DFT results

Ge2In2O5 (P-3m1) by HSE06 → calculated band gap 1.05 eV